Simulation summary

formula, symmetry, system, method, result, experimental value
HfZr3N4, C2/m, "+2.4% uniaxial strain along [010], other dimensions held", LAK, density of states within about 0.2 eV of the Fermi level 0.314 states/eV per atom, -
gamma-Si3N4, Fd-3m, -, DFT-PBE, electron effective mass 0.38 m_e, "Si3N4 (amorphous): electron mass = 0.5 m_e (film, approximate value)"